DFT results

When rhombohedral SrHfP2 [R-3m, No. 166] (at 1.5 GPa) is calculated with LDA+U, the calculated band gap is 0.00 eV.